Calculated properties

Compound; Symmetry; Case; Theory; Calculated VBM–CBM gap [eV]
KCd2F5; Immm; (100) surface, 8.7 Å film; HISS; 6.19
scheelite-type calcium tungstate; -; -; HISS; 6.61